PET-MAD-S 1.6 (machine-learned potential) run on Cd3ZnS2Te2 in P3m1 finished: formation energy = -0.68 eV per atom
PET-OMAD-S+D3(BJ) (machine-learned potential) run on In2SSeTe in Cc finished: bulk modulus = 32 GPa
DFT-PBEsol run on At3Ca5P3Sr in Cm finished: lowest optical phonon at the zone centre (negative if imaginary) = 48.72 cm⁻¹, mean electronic relative permittivity = 6.632, long-wavelength refractive index (mean over directions) = 2.575
PET-OMAD-S (machine-learned potential) run on CaCd2La in Fm-3m finished: bulk modulus = 42 GPa